Calculated properties

Ag6Au2Se3Te in R3, rhombohedral by mBEEF (remark: doubtful: it includes the strain energy of another functional's geometry) -> energy of mixing from Ag3AuSe2 and Ag3AuTe2 in the R32 structure -1.463 meV/atom